- orthorhombic Ta5 V1 in Cmmm, biaxially strained by +2.25% in the (010) plane, cell otherwise fixed: HSE06 near-Fermi-level density of states (DOS, window half-width ≈ 0.2 eV) 1.051 states/eV per atom, energy relative to the unstrained structure 23.26 meV atom⁻¹, average in-plane stress (σxx + σyy)/2 (tensile > 0) 9.092 GPa
- tetragonal Hf4 Rh1 Zn1 in P4/mmm, biaxially strained by +3% in the (001) plane, cell otherwise fixed: TM near-Fermi-level density of states (DOS, window half-width ≈ 0.2 eV) 0.627 states/eV per atom, energy relative to the unstrained structure 32.15 meV atom⁻¹, average in-plane stress (σxx + σyy)/2 (tensile > 0) 8.868 GPa